Relaxed structures from a DFT study of Sn on Se's site in MgZn7Se8 (F-43m)

They can include metastable forms and reference structures, such as a clean host or a free molecule. Learned potentials proposed many of the starting structures, and made any amorphous part.

A periodic cell (Mg4Se31SnZn28, charge -2), relaxed in r2SCAN with forces of up to 0.12 eV/Å left:
64
Lattice="0 11.4043 0 -11.4043 0 0 0 0 11.4043" pbc="T T T"
Zn -2.825 2.87 0.026
Zn -2.889 8.516 0.007
Zn -8.537 8.581 0.027
Zn -8.6 2.806 0.09
Sn -10.069 1.333 1.383
Se -4.274 1.442 1.424
Se -1.47 4.352 1.439
Se -9.964 7.13 1.424
Se -4.266 7.138 1.449
Se -7.052 9.935 1.437
Se -1.518 9.888 1.442
Se -7.111 4.294 1.475
Zn -2.807 0.037 2.843
Zn -8.543 0.062 2.816
Zn -11.341 2.859 2.814
Zn -11.368 8.6 2.843
Zn -5.705 2.88 2.872
Zn -8.524 5.701 2.873
Zn -2.872 5.73 2.854
Zn -5.674 8.532 2.852
Se -1.454 7.188 4.224
Se -4.218 9.951 4.224
Se -7.097 1.484 4.299
Se -1.454 1.465 4.317
Se -9.921 4.308 4.298
Se -4.26 4.301 4.303
Se -7.106 7.149 4.303
Se -9.944 9.956 4.319
Zn -11.388 0.024 5.664
Zn -2.864 2.829 5.73
Zn -8.528 2.877 5.698
Zn -5.699 5.709 5.722
Mg -0.021 5.717 5.694
Zn -8.578 8.545 5.729
Zn -2.832 8.575 5.688
Mg -5.686 11.386 5.694
Se -9.963 1.444 7.128
Se -4.264 1.451 7.147
Se -9.956 7.142 7.145
Se -4.257 7.152 7.128
Se -1.412 9.993 7.114
Se -7.11 4.297 7.155
Se -1.462 4.253 7.16
Se -7.154 9.946 7.159
Zn -0.006 8.519 8.514
Zn -2.886 11.4 8.515
Zn -8.533 0.026 8.576
Zn -5.694 2.822 8.553
Zn -11.381 2.874 8.577
Zn -8.583 5.716 8.553
Zn -2.851 5.697 8.558
Zn -5.709 8.561 8.558
Se -1.536 1.482 9.86
Se -4.24 4.242 9.937
Se -7.162 7.168 9.937
Se -9.924 9.869 9.859
Se -7.088 1.443 9.955
Se -9.963 4.32 9.957
Se -1.432 7.132 9.967
Se -4.274 9.976 9.97
Mg -0.124 11.281 11.228
Zn -5.723 0.004 11.398
Mg -5.706 5.7 11.385
Zn -0.005 5.685 11.4

A periodic cell (Mg4Se31SnZn28), relaxed in r2SCAN:
64
Lattice="0 11.4043 0 -11.4043 0 0 0 0 11.4043" pbc="T T T"
Zn -5.724 0.009 0.01
Zn -8.576 8.588 0.024
Zn -2.826 8.587 0.01
Mg -0.131 0.138 0.138
Se -1.6 4.388 1.326
Se -4.256 1.418 1.411
Se -6.967 4.336 1.411
Se -9.963 7.104 1.427
Se -7.123 9.974 1.446
Se -4.238 7.23 1.459
Se -1.447 9.938 1.523
Sn -9.708 1.807 1.78
Zn -0.638 2.523 2.501
Zn -8.494 5.637 2.793
Zn -5.652 2.856 2.856
Zn -2.906 5.769 2.874
Zn -11.359 8.529 2.881
Zn -5.751 8.524 2.865
Zn -2.933 11.337 2.891
Zn -8.48 11.375 2.987
Se -9.891 3.899 3.896
Se -6.969 1.412 4.329
Se -4.264 4.303 4.295
Se -7.165 7.093 4.286
Se -1.399 7.108 4.254
Se -4.255 9.846 4.284
Se -9.949 9.929 4.331
Se -1.583 1.356 4.38
Mg -11.28 5.509 5.502
Zn -8.495 2.79 5.634
Zn -5.705 5.709 5.709
Zn -2.791 8.504 5.724
Zn -11.376 11.386 5.696
Zn -2.903 2.88 5.77
Zn -8.564 8.512 5.753
Mg -5.611 11.326 5.805
Se -9.956 1.434 7.1
Se -7.171 4.289 7.083
Se -1.397 4.268 7.104
Se -10.018 7.113 7.102
Se -4.275 7.139 7.132
Se -1.408 9.986 7.139
Se -4.231 1.461 7.226
Se -7.193 9.942 7.202
Zn -11.361 2.882 8.521
Zn -5.753 2.86 8.514
Zn -2.797 5.726 8.506
Zn -8.568 5.757 8.5
Zn -8.572 0.027 8.595
Zn -2.819 0.005 8.584
Zn -11.382 8.583 8.575
Zn -5.7 8.574 8.573
Se -4.269 4.29 9.837
Se -1.446 1.528 9.93
Se -9.958 4.347 9.914
Se -7.199 7.204 9.93
Se -7.12 1.46 9.976
Se -1.415 7.159 9.973
Se -4.263 9.999 9.99
Se -10.003 10.058 10.056
Zn -2.949 2.889 11.319
Mg -5.619 5.814 11.32
Zn -8.466 3.017 11.352
Zn -11.388 5.708 11.375

A periodic cell (Mg4Se31SnZn28, atomic moments summing to 1.1 μB), relaxed in r2SCAN:
64
Lattice="0 11.4043 0 -11.4043 0 0 0 0 11.4043" pbc="T T T"
Zn -5.702 0.023 0
Zn -2.854 2.866 0.013
Zn -11.382 5.702 0
Zn -8.539 8.551 0.013
Zn -2.853 8.551 0.021
Se -4.27 1.438 1.432
Se -7.113 4.291 1.425
Se -1.422 4.288 1.437
Se -9.966 7.135 1.432
Se -7.117 9.983 1.437
Sn -9.877 1.527 1.472
Se -4.238 7.166 1.469
Se -1.474 9.931 1.497
Zn -5.706 2.88 2.831
Zn -8.524 5.699 2.831
Zn -2.869 0.005 2.869
Zn -2.858 5.708 2.863
Zn -11.399 8.535 2.869
Zn -5.697 8.547 2.862
Zn -0.122 2.861 2.999
Zn -8.543 11.282 2.999
Se -7.145 1.477 4.249
Se -9.928 4.26 4.249
Se -4.273 4.283 4.279
Se -7.122 7.131 4.279
Se -1.464 7.159 4.254
Se -4.246 9.94 4.254
Se -1.49 1.402 4.362
Se -10.003 9.915 4.362
Mg -5.691 0.008 5.702
Zn -8.545 2.86 5.711
Zn -2.878 2.874 5.743
Mg -11.396 5.713 5.702
Zn -5.69 5.715 5.703
Zn -8.53 8.527 5.742
Zn -2.848 8.557 5.716
Zn -0.002 11.403 5.747
Se -9.964 1.44 7.134
Se -7.111 4.294 7.122
Se -4.266 7.138 7.138
Se -4.24 1.457 7.162
Se -1.449 4.264 7.157
Se -9.947 7.165 7.162
Se -7.141 9.955 7.157
Se -1.429 9.976 7.157
Zn -5.664 2.875 8.528
Zn -8.529 5.741 8.528
Zn -8.519 0.026 8.551
Zn -2.857 0.012 8.563
Zn -11.379 2.885 8.551
Zn -2.829 5.721 8.561
Zn -11.392 8.548 8.562
Zn -5.684 8.576 8.561
Se -7.057 1.446 9.919
Se -1.463 1.499 9.928
Se -9.958 4.347 9.919
Se -4.221 4.261 9.94
Se -7.144 7.184 9.94
Se -9.905 9.941 9.928
Se -1.415 7.144 9.995
Se -4.261 9.99 9.995
Zn -8.504 2.9 11.286
Mg -0.116 11.289 11.301
Mg -5.669 5.735 11.381

A periodic cell (Mg4Se31SnZn28, charge +2), relaxed in r2SCAN:
64
Lattice="0 11.4043 0 -11.4043 0 0 0 0 11.4043" pbc="T T T"
Zn -5.642 0.04 0.03
Zn -2.859 2.836 0.035
Mg -5.748 5.65 0.024
Zn -11.334 5.765 0.036
Zn -8.452 8.537 0.082
Zn -2.928 8.537 0.23
Sn -9.861 0.758 0.755
Se -7.283 4.166 1.394
Se -1.409 4.321 1.411
Se -4.27 1.468 1.465
Se -4.305 7.116 1.528
Se -9.943 7.173 1.46
Se -7.029 9.98 1.463
Se -1.369 10.025 1.47
Zn -2.848 0.038 2.832
Zn -5.806 2.846 2.832
Zn -8.517 5.71 2.821
Zn -2.878 5.699 2.898
Zn -0.004 8.53 2.888
Zn -8.706 11.166 2.898
Zn -5.656 8.564 2.957
Zn -0.296 3.166 3.177
Se -7.293 1.402 4.15
Se -1.406 1.405 4.326
Se -9.902 4.268 4.264
Se -4.32 4.253 4.256
Se -7.108 7.119 4.292
Se -1.474 7.168 4.274
Se -4.176 9.986 4.276
Se -10.031 9.88 4.423
Mg -5.745 0.034 5.639
Zn -8.517 2.826 5.713
Zn -2.865 2.894 5.702
Mg -11.368 5.747 5.734
Zn -5.666 5.718 5.718
Zn -8.458 8.564 5.742
Zn -11.341 0.032 5.788
Zn -2.832 8.58 5.753
Se -4.293 1.527 7.109
Se -7.109 4.304 7.114
Se -9.939 1.466 7.169
Se -1.463 4.283 7.161
Se -9.86 7.188 7.19
Se -4.243 7.158 7.155
Se -7.1 9.968 7.196
Se -1.407 10.063 7.258
Zn -0.021 8.423 8.435
Zn -8.444 0.084 8.537
Zn -11.402 2.891 8.53
Zn -2.94 0.222 8.555
Zn -5.652 2.958 8.551
Zn -8.465 5.733 8.577
Zn -2.83 5.747 8.578
Zn -5.628 8.589 8.588
Se -7.003 1.466 9.95
Se -10.019 4.405 9.89
Se -1.364 1.481 10.028
Se -4.18 4.282 9.98
Se -7.106 7.208 9.962
Se -4.166 10.027 10.035
Se -1.405 7.243 10.064
Se -9.84 10.178 10.167
Mg -1.032 10.375 10.369
Zn -8.678 2.867 11.175

A periodic cell (Mg4Se31SnZn28, charge +2, atomic moments summing to 1.1 μB), relaxed in r2SCAN with forces of up to 0.10 eV/Å left:
64
Lattice="0 11.4043 0 -11.4043 0 0 0 0 11.4043" pbc="T T T"
Zn -5.631 0.029 0.032
Zn -2.875 2.841 0.021
Zn -11.326 5.733 0.035
Mg -5.747 5.676 0.002
Zn -8.508 8.575 0.072
Zn -2.935 8.492 0.186
Sn -10.209 0.85 0.862
Se -1.421 4.314 1.4
Se -7.003 9.948 1.437
Se -4.265 1.467 1.466
Se -7.211 4.199 1.456
Se -4.294 7.093 1.528
Se -9.944 7.16 1.454
Se -1.423 9.972 1.471
Zn -2.861 0.022 2.837
Zn -8.521 5.726 2.847
Zn -8.491 11.283 2.834
Zn -5.718 2.875 2.876
Zn -2.828 5.717 2.905
Zn -11.378 8.548 2.881
Zn -5.658 8.538 2.95
Zn -0.283 3.104 3.11
Se -7.222 1.461 4.187
Se -9.911 4.237 4.233
Se -1.424 1.4 4.32
Se -4.265 4.289 4.286
Se -7.12 7.126 4.314
Se -1.434 7.19 4.277
Se -9.963 9.977 4.306
Se -4.19 9.964 4.28
Zn -11.326 0.028 5.739
Mg -5.751 0.004 5.657
Zn -8.525 2.846 5.728
Zn -2.835 2.902 5.725
Mg -11.363 5.727 5.715
Zn -5.673 5.72 5.728
Zn -8.499 8.59 5.724
Zn -2.821 8.572 5.754
Se -4.311 1.531 7.082
Se -7.123 4.311 7.128
Se -9.945 1.457 7.158
Se -1.433 4.285 7.177
Se -9.878 7.184 7.182
Se -4.245 7.156 7.156
Se -7.144 9.972 7.216
Se -1.376 10.048 7.221
Zn -2.96 0.181 8.476
Zn -11.388 2.878 8.54
Zn -5.668 2.94 8.547
Zn -11.394 8.45 8.469
Zn -8.508 0.067 8.574
Zn -8.51 5.71 8.592
Zn -2.825 5.742 8.572
Zn -5.657 8.574 8.581
Se -1.454 1.487 9.942
Se -7.011 1.434 9.953
Se -9.972 4.298 9.977
Se -4.202 4.284 9.962
Se -7.156 7.216 9.965
Se -4.172 10.014 10.008
Se -1.384 7.211 10.052
Se -9.908 10.223 10.218
Mg -1.083 10.415 10.387
Zn -8.483 2.843 11.29

A periodic cell (Mg4Se31SnZn28, charge +4), relaxed in r2SCAN:
64
Lattice="0 11.4043 0 -11.4043 0 0 0 0 11.4043" pbc="T T T"
Mg -5.691 5.714 0.007
Se -4.277 1.457 1.407
Se -1.456 4.335 1.353
Se -9.948 7.127 1.407
Se -7.07 9.949 1.353
Se -7.168 4.237 1.464
Se -4.231 7.174 1.48
Se -1.475 9.929 1.591
Sn -11.021 0.381 2.28
Zn -5.675 2.86 2.821
Zn -8.544 5.73 2.822
Zn -3.057 0.023 2.895
Zn -2.835 5.736 2.857
Zn -11.382 8.348 2.895
Zn -5.668 8.57 2.857
Zn -0.336 3.307 3.141
Zn -8.099 11.068 3.142
Se -1.393 1.39 4.231
Se -7.159 1.515 4.231
Se -9.89 4.246 4.231
Se -4.276 4.309 4.233
Se -7.095 7.129 4.233
Se -10.016 10.01 4.232
Se -1.471 7.141 4.306
Se -4.264 9.934 4.307
Mg -5.705 0.043 5.718
Mg -11.361 5.7 5.717
Zn -5.671 5.733 5.702
Zn -11.381 0.024 5.835
Zn -8.535 2.871 5.756
Zn -2.978 3.085 5.845
Zn -8.319 8.425 5.847
Zn -2.836 8.569 5.762
Se -9.95 1.454 7.136
Se -4.235 1.512 7.127
Se -7.099 4.306 7.103
Se -4.258 7.147 7.139
Se -9.893 7.169 7.128
Se -1.401 4.26 7.196
Se -7.144 10.003 7.197
Se -1.397 10.008 7.179
Zn -2.835 0.144 8.504
Zn -5.673 2.907 8.532
Zn -8.499 5.731 8.533
Zn -2.826 5.734 8.545
Zn -11.26 8.569 8.505
Zn -5.67 8.578 8.546
Zn -8.579 0.033 8.561
Zn -11.371 2.826 8.56
Se -7.08 1.42 9.935
Se -9.985 4.324 9.935
Se -4.222 4.284 9.93
Se -7.122 7.183 9.931
Se -1.417 1.499 10.003
Se -1.352 7.187 9.952
Se -9.908 9.989 10.004
Se -4.217 10.053 9.952
Mg -0.818 10.588 10.634
Zn -8.232 3.172 11.041
Zn -3.043 8.36 11.217
Zn -5.666 0.038 11.398
Zn -2.901 2.866 11.373
Zn -11.366 5.739 11.398
Zn -8.54 8.505 11.374

A periodic cell (Mg4Se31SnZn28, charge -1, atomic moments summing to 0.5 μB), relaxed in r2SCAN:
64
Lattice="0 11.4043 0 -11.4043 0 0 0 0 11.4043" pbc="T T T"
Zn -2.869 2.878 0.006
Zn -8.529 8.537 0.006
Zn -2.849 8.557 0.02
Se -4.277 1.439 1.429
Se -7.135 4.271 1.436
Se -1.508 4.363 1.412
Se -9.968 7.13 1.429
Se -4.243 7.163 1.449
Se -7.043 9.899 1.413
Sn -9.897 1.509 1.523
Se -1.469 9.938 1.488
Zn -0.147 2.853 2.81
Zn -8.554 11.26 2.81
Zn -2.852 0.023 2.873
Zn -5.736 2.857 2.854
Zn -8.549 5.671 2.854
Zn -2.889 5.738 2.873
Zn -5.668 8.517 2.873
Zn -11.384 8.556 2.873
Se -7.153 1.431 4.242
Se -9.974 4.253 4.242
Se -1.483 1.444 4.337
Se -4.285 4.281 4.279
Se -7.125 7.121 4.28
Se -1.463 7.17 4.253
Se -9.963 9.923 4.337
Se -4.236 9.942 4.254
Zn -11.391 0.016 5.686
Mg -5.695 0.007 5.699
Zn -8.554 2.852 5.655
Zn -2.884 2.86 5.734
Mg -11.399 5.711 5.698
Zn -5.703 5.703 5.702
Zn -8.546 8.522 5.734
Zn -2.836 8.57 5.718
Se -9.965 1.441 7.121
Se -7.13 4.277 7.106
Se -4.268 7.139 7.125
Se -1.409 9.998 7.135
Se -4.245 1.452 7.163
Se -1.464 4.265 7.154
Se -9.955 7.162 7.163
Se -7.141 9.943 7.155
Zn -8.525 0.018 8.544
Zn -11.389 2.881 8.543
Zn -5.688 2.858 8.52
Zn -8.549 5.719 8.52
Zn -2.845 0.015 8.553
Zn -2.841 5.72 8.558
Zn -11.393 8.561 8.553
Zn -5.686 8.566 8.559
Se -7.066 1.433 9.922
Se -1.47 1.497 9.928
Se -9.973 4.34 9.921
Se -4.248 4.26 9.924
Se -7.147 7.158 9.924
Se -9.91 9.936 9.928
Se -1.42 7.153 9.979
Se -4.253 9.987 9.978
Zn -8.557 2.849 11.31
Mg -0.077 11.329 11.33
Zn -5.701 0.004 11.402
Zn -11.401 5.704 11.402
Mg -5.692 5.714 11.399

A periodic cell (Mg4Se31SnZn28, charge +1, atomic moments summing to 0.6 μB), relaxed in r2SCAN:
64
Lattice="0 11.4043 0 -11.4043 0 0 0 0 11.4043" pbc="T T T"
Mg -0.144 0.029 0.061
Se -4.257 1.418 1.408
Se -1.552 4.338 1.364
Se -6.935 4.397 1.419
Se -9.966 7.11 1.418
Se -7.119 9.975 1.399
Se -4.217 7.226 1.455
Se -1.468 9.94 1.533
Sn -9.717 1.894 1.799
Zn -0.632 2.553 2.687
Zn -5.627 2.888 2.821
Zn -8.49 5.676 2.786
Zn -2.903 5.748 2.878
Zn -11.38 8.516 2.858
Zn -5.739 8.515 2.855
Zn -2.961 11.331 2.891
Zn -8.395 11.237 3.028
Se -9.892 3.954 3.92
Se -1.42 7.125 4.242
Se -7.043 1.46 4.251
Se -4.274 4.303 4.31
Se -7.17 7.114 4.277
Se -4.285 9.859 4.278
Se -9.988 9.952 4.312
Se -1.625 1.319 4.429
Mg -11.323 5.553 5.535
Zn -8.525 2.808 5.663
Zn -5.721 5.727 5.71
Zn -8.566 8.519 5.745
Zn -2.817 8.514 5.718
Zn 0 11.378 5.739
Zn -2.923 2.889 5.798
Mg -5.66 11.361 5.757
Se -9.972 1.437 7.101
Se -7.17 4.287 7.082
Se -1.401 4.255 7.123
Se -10.001 7.114 7.11
Se -4.276 7.137 7.128
Se -4.254 1.451 7.216
Se -7.202 9.958 7.175
Se -1.42 9.964 7.154
Zn -11.364 2.879 8.539
Zn -5.739 2.874 8.51
Zn -8.57 5.731 8.517
Zn -2.797 5.73 8.509
Zn -5.702 8.587 8.535
Zn -8.571 0.032 8.572
Zn -2.824 0.003 8.581
Zn -11.389 8.559 8.579
Se -4.248 4.28 9.843
Se -1.443 1.523 9.944
Se -7.192 7.212 9.899
Se -7.098 1.448 9.956
Se -9.935 4.295 9.967
Se -1.405 7.136 9.988
Se -9.978 10.035 10.016
Se -4.259 9.987 9.978
Zn -2.937 2.888 11.334
Mg -5.596 5.841 11.285
Zn -5.686 0.018 11.383
Zn -8.319 3.026 11.355
Zn -11.378 5.689 11.385
Zn -8.583 8.561 11.393
Zn -2.818 8.585 11.403

A periodic cell (Mg4Se31SnZn28, charge +3, atomic moments summing to 0.5 μB), relaxed in r2SCAN with forces of up to 0.10 eV/Å left:
64
Lattice="0 11.4043 0 -11.4043 0 0 0 0 11.4043" pbc="T T T"
Zn -5.64 0.076 0.034
Mg -5.767 5.636 0.014
Zn -11.337 5.773 0.036
Zn -2.823 2.866 0.055
Zn -8.536 8.578 0.054
Zn -2.974 8.437 0.242
Sn -10.536 0.854 0.459
Se -4.243 1.473 1.45
Se -7.263 4.148 1.434
Se -1.399 4.341 1.427
Se -7.075 10.018 1.428
Se -1.434 9.98 1.427
Se -9.936 7.169 1.453
Se -4.343 7.069 1.562
Zn -2.859 0.019 2.828
Zn -5.697 2.89 2.831
Zn -8.516 5.716 2.834
Zn -11.403 8.549 2.827
Zn -2.841 5.729 2.939
Zn -5.682 8.577 2.935
Zn -0.285 3.159 3.177
Zn -8.271 11.132 3.172
Se -1.429 1.409 4.311
Se -7.154 1.513 4.258
Se -9.894 4.26 4.264
Se -4.277 4.285 4.293
Se -7.119 7.136 4.291
Se -1.432 7.214 4.274
Se -10.01 9.978 4.313
Se -4.194 9.983 4.269
Mg -5.668 0.041 5.719
Zn -11.345 0.071 5.747
Zn -2.823 2.915 5.717
Mg -11.371 5.741 5.725
Zn -5.673 5.736 5.722
Zn -8.498 8.583 5.711
Zn -2.845 8.57 5.739
Zn -8.523 2.882 5.771
Se -9.941 1.465 7.162
Se -4.235 1.558 7.165
Se -7.086 4.319 7.151
Se -1.439 4.289 7.188
Se -9.847 7.169 7.165
Se -4.245 7.16 7.16
Se -7.116 9.965 7.18
Se -1.371 10.033 7.218
Zn -8.48 0.046 8.521
Zn -2.957 0.079 8.457
Zn -11.361 2.919 8.528
Zn -11.316 8.449 8.465
Zn -5.663 2.945 8.595
Zn -8.463 5.737 8.595
Zn -2.837 5.746 8.576
Zn -5.661 8.569 8.573
Se -7.041 1.427 9.949
Se -4.169 4.271 9.992
Se -9.985 4.368 9.952
Se -7.133 7.233 9.989
Se -1.399 7.239 10.039
Se -4.172 10.011 10.039
Se -1.262 1.45 10.092
Se -9.95 10.135 10.079
Mg -1.231 10.175 10.265
Zn -8.569 2.841 11.225

A periodic cell (Mg4Se31SnZn28, charge -2), relaxed in r2SCAN:
64
Lattice="0 11.4043 0 -11.4043 0 0 0 0 11.4043" pbc="T T T"
Mg -11.397 0.005 0.009
Zn -5.709 0.026 0.022
Zn -2.855 2.82 0.025
Zn -11.377 5.694 0.022
Zn -8.583 8.549 0.026
Se -4.278 1.424 1.425
Se -7.143 4.26 1.436
Se -1.414 4.266 1.426
Se -9.978 7.125 1.425
Se -7.137 9.989 1.426
Se -9.93 1.474 1.467
Se -4.241 7.161 1.454
Se -1.451 9.95 1.45
Zn -2.868 0.005 2.824
Zn -5.709 2.829 2.823
Zn -8.574 5.693 2.823
Zn -11.398 8.533 2.826
Zn -0.01 2.852 2.871
Zn -2.859 5.684 2.873
Zn -5.719 8.542 2.871
Zn -8.553 11.393 2.871
Se -7.161 1.455 4.241
Se -9.946 4.241 4.241
Se -4.286 4.209 4.219
Se -7.196 7.119 4.217
Se -1.426 7.168 4.188
Se -4.238 9.979 4.184
Se -1.423 1.407 4.268
Se -9.996 9.979 4.269
Zn -11.394 0.01 5.726
Zn -8.576 2.825 5.714
Zn -2.856 2.851 5.697
Zn -5.691 5.718 5.688
Mg -0.033 5.708 5.701
Zn -8.552 8.547 5.699
Zn -2.882 8.527 5.713
Mg -5.696 11.369 5.702
Se -9.977 1.424 7.13
Se -7.172 4.231 7.098
Se -1.387 10.016 7.119
Se -4.241 1.445 7.162
Se -1.4 4.168 7.158
Sn -4.292 7.114 7.157
Se -9.959 7.163 7.164
Se -7.235 10.003 7.159
Zn -5.698 2.883 8.538
Zn -8.52 5.705 8.538
Zn -2.836 5.684 8.537
Zn -5.721 8.57 8.544
Zn -8.578 0.023 8.56
Zn -11.38 2.824 8.559
Zn -0.032 8.556 8.569
Zn -2.848 11.372 8.568
Se -7.127 1.44 9.972
Se -1.446 1.451 9.955
Se -4.215 4.181 9.986
Se -9.963 4.276 9.972
Se -1.367 7.11 10.037
Se -7.223 7.188 9.988
Se -9.951 9.957 9.955
Se -4.29 10.036 10.039
Mg -5.681 5.722 11.343
Zn -8.535 2.868 11.4
Zn -2.848 8.552 11.378

A periodic cell (Mg4Se31SnZn28, atomic moments summing to 1.2 μB), relaxed in r2SCAN:
64
Lattice="0 11.4043 0 -11.4043 0 0 0 0 11.4043" pbc="T T T"
Zn -2.838 2.819 0.031
Zn -8.553 2.85 0.008
Mg -5.697 5.707 0.002
Zn 0 5.693 0.011
Zn -8.584 8.565 0.029
Zn -2.85 8.552 0.009
Zn -5.711 11.402 0.012
Se -4.282 1.427 1.421
Se -1.427 4.276 1.429
Se -9.976 7.121 1.421
Se -7.127 9.973 1.429
Se -1.44 9.961 1.427
Se -9.941 1.462 1.463
Se -7.156 4.248 1.455
Se -4.242 7.161 1.456
Zn -2.832 0.02 2.812
Zn -5.71 2.844 2.844
Zn -8.56 5.693 2.845
Zn -11.384 8.569 2.815
Zn -8.54 0.009 2.853
Zn -11.394 2.862 2.853
Zn -2.838 5.722 2.857
Zn -5.682 8.562 2.858
Se -7.152 1.457 4.248
Se -9.948 4.252 4.248
Se -1.413 7.188 4.185
Se -4.218 9.995 4.181
Se -1.414 1.434 4.257
Se -4.268 4.269 4.263
Se -7.134 7.132 4.265
Se -9.967 9.987 4.258
Zn -2.79 8.622 5.638
Zn -11.376 0.026 5.685
Zn -8.579 2.825 5.688
Zn -2.853 2.83 5.692
Zn -5.819 5.58 5.682
Mg -0.021 5.724 5.685
Zn -8.573 8.547 5.694
Mg -5.68 11.384 5.686
Se -9.974 1.429 7.129
Se -1.449 4.225 7.147
Sn -4.233 7.169 7.101
Se -7.178 9.955 7.147
Se -1.372 10.032 7.104
Se -4.246 1.45 7.155
Se -7.187 4.215 7.155
Se -9.955 7.157 7.155
Zn -0.008 8.567 8.532
Zn -2.835 11.398 8.532
Zn -5.713 2.813 8.556
Zn 0.001 2.834 8.557
Zn -8.588 5.692 8.554
Zn -8.571 11.402 8.558
Zn -2.82 5.565 8.675
Zn -5.836 8.592 8.675
Se -1.461 1.455 9.944
Se -9.95 9.94 9.943
Se -7.14 1.41 9.985
Se -4.273 4.169 10.003
Se -9.99 4.264 9.984
Se -7.23 7.133 9.999
Se -1.416 7.131 9.982
Se -4.27 9.989 9.983
Mg -11.386 0.016 11.39

A periodic cell (Mg4Se31SnZn28, charge +2), relaxed in r2SCAN:
64
Lattice="0 11.4043 0 -11.4043 0 0 0 0 11.4043" pbc="T T T"
Zn -8.576 2.864 0.026
Mg -5.705 5.729 0.048
Zn -0.011 5.718 0.031
Zn -2.855 8.585 0.038
Zn -5.721 0.032 0.058
Zn -2.829 2.761 0.098
Se -1.422 4.268 1.421
Se -9.931 7.139 1.378
Se -7.123 9.964 1.432
Se -1.445 10.012 1.411
Se -4.288 1.423 1.509
Se -9.942 1.466 1.464
Se -7.183 4.28 1.479
Se -4.235 7.189 1.461
Zn -11.292 8.666 2.72
Zn -8.526 0.027 2.84
Zn -11.39 2.858 2.848
Zn -5.751 2.874 2.838
Zn -2.757 5.787 2.792
Zn -8.591 5.708 2.867
Zn -5.672 8.579 2.857
Zn -2.821 11.402 2.881
Se -1.267 7.216 4.05
Se -4.2 9.933 4.239
Se -7.143 1.48 4.254
Se -1.427 1.466 4.276
Se -9.95 4.239 4.251
Se -4.227 4.423 4.327
Se -7.117 7.143 4.316
Se -9.951 10.026 4.261
Zn -2.682 8.529 5.538
Zn -6.114 5.378 5.618
Mg -11.372 5.776 5.637
Mg -5.649 0.011 5.67
Zn -8.652 2.764 5.676
Zn -2.879 2.829 5.692
Zn -8.594 8.576 5.701
Zn -0.035 11.399 5.673
Sn -3.868 6.562 6.707
Se -10.069 1.43 7.132
Se -1.539 4.372 7.112
Se -7.186 10.009 7.122
Se -1.43 9.977 7.093
Se -4.25 1.481 7.16
Se -7.29 4.13 7.22
Se -9.958 7.193 7.155
Zn -2.827 0.024 8.499
Zn -8.633 5.726 8.546
Zn -0.015 8.582 8.524
Zn -8.62 0.036 8.559
Zn -5.745 2.76 8.579
Zn -0.001 2.881 8.59
Zn -6.029 8.929 8.877
Zn -2.767 5.372 8.976
Se -1.475 1.488 9.918
Se -7.147 7.128 9.912
Se -9.945 9.925 9.933
Se -7.174 1.401 10.015
Se -10.005 4.307 9.996
Se -1.472 7.144 9.967
Se -4.247 10.04 9.989
Se -4.348 4.081 10.101
Mg -11.377 0.043 11.357
Zn -8.529 8.55 11.382

A periodic cell (Mg4Se31SnZn28, charge +2, atomic moments summing to 1.2 μB), relaxed in r2SCAN:
64
Lattice="0 11.4043 0 -11.4043 0 0 0 0 11.4043" pbc="T T T"
Zn -5.717 0.029 0.03
Zn -8.572 2.833 0.011
Zn -2.841 2.821 0.037
Zn -11.381 5.678 0.04
Mg -5.698 5.7 0.031
Zn -2.849 8.541 0.045
Zn -8.587 8.554 0.036
Se -4.284 1.435 1.438
Se -1.423 4.267 1.432
Se -9.989 7.129 1.438
Se -7.137 9.986 1.415
Se -9.956 1.456 1.455
Se -7.179 4.243 1.453
Se -4.248 7.166 1.468
Se -1.463 9.959 1.458
Zn -8.572 0.007 2.834
Zn -2.839 0.033 2.83
Zn -5.755 2.824 2.823
Zn 0 2.829 2.849
Zn -8.591 5.674 2.829
Zn -2.859 5.69 2.812
Zn -11.379 8.596 2.825
Zn -5.72 8.558 2.819
Se -7.178 1.455 4.239
Se -9.956 4.232 4.234
Se -1.441 7.144 4.21
Se -7.175 7.153 4.231
Se -4.264 9.98 4.198
Se -1.432 1.434 4.278
Se -4.271 4.269 4.263
Se -9.978 9.991 4.28
Zn -5.974 5.515 5.51
Zn -2.635 8.81 5.493
Zn -11.386 0.034 5.684
Mg -5.69 0.033 5.692
Zn -8.59 2.823 5.68
Zn -2.864 2.816 5.699
Mg -11.374 5.704 5.694
Zn -8.598 8.535 5.695
Sn -3.961 6.801 6.828
Se -9.997 1.445 7.129
Se -7.175 4.234 7.147
Se -1.469 4.25 7.144
Se -7.179 9.963 7.123
Se -1.384 10.019 7.147
Se -4.251 1.472 7.164
Se -9.957 7.169 7.166
Zn -2.852 0.037 8.531
Zn -8.599 5.69 8.532
Zn -8.586 0.034 8.554
Zn -11.392 2.835 8.592
Zn -5.725 2.817 8.56
Zn -11.372 8.566 8.569
Zn -2.66 5.514 8.853
Zn -6.068 8.91 8.924
Se -1.47 1.462 9.945
Se -9.926 9.953 9.947
Se -7.14 1.418 9.984
Se -4.277 4.19 9.993
Se -9.981 4.28 9.986
Se -7.194 7.12 9.964
Se -1.379 7.16 10.03
Se -4.244 9.997 9.991
Mg -11.4 0.003 11.397
